Calculated properties

Mg2TeSe (P4/mmm) | DFT-HSE06 (remark: doubtful: it includes the strain energy of another functional's geometry) | mixing energy relative to MgSe and MgTe in the Fm-3m structure 55.56 meV/atom